r²SCAN gives ordered Hf0.75Ti0.25N (space group Cmmm) (biaxially strained by -1% in the (100) plane) a maximum first-shell bond length around hafnium of 2.237 angstrom and a lattice strain perpendicular to the (100) planes of 0.686 %. PBE predicts that ordered HgTe0.75S0.25 (space group Cmmm) (at the lattice parameters of Pb4Te3S) has a N(E) within ~0.4 eV of EF of 0.889 states/eV per atom.